{"compound": "rhombohedral ordered Zr0.8Ti0.2N", "space_group": "R-3m", "method": "GGA-PBE", "density of states within about 0.2 eV of the Fermi energy [states/eV per atom]": 0.349}
{"compound": "orthorhombic ordered Ta0.5Nb0.5O2", "space_group": "Cmmm", "system": "under 4 GPa", "method": "SevenNet-0 (machine-learned potential)", "volume per atom [Å3/atom]": 11.9}
{"compound": "tetragonal ordered In0.5Ga0.5N", "space_group": "P-4m2", "method": "GGA-PBEsol", "remark": "doubtful: the gap is so narrow that the bands may be inverted", "harmonic mean of the directional hole effective masses [m_e]": 0.109}
{"compound": "tetragonal PbCu2PAs", "space_group": "P4mm", "method": "LDA+SOC", "density of states within about 0.2 eV of the Fermi energy [states/eV per atom]": 0.379}
{"compound": "CuPt-ordered In0.5Ga0.5As", "space_group": "R3m", "system": "biaxial ε∥ = +1%, (0001) plane", "method": "GGA-PBE", "volume per atom [Å3/atom]": 27.1}
{"compound": "Sn3SSe5", "system": "isolated sheet, in-plane εxx = εyy = +2%", "method": "r2SCAN meta-GGA", "harmonic mean of the directional hole effective masses [m_e]": 0.410, "E_strained − E_unstrained [meV/atom]": 8.741, "mean in-plane stress (σxx + σyy)/2 (negative in compression) [N/m]": 1.585}
{"compound": "tetragonal LaTe2 (lanthanum ditelluride)", "space_group": "P4/nmm", "method": "r2SCAN+D3(BJ)", "ΔEf [eV atom⁻¹]": -1.65}
{"compound": "NaTiO3", "space_group": "P4mm", "method": "r2SCAN meta-GGA", "ΔEf [eV atom⁻¹]": -2.39}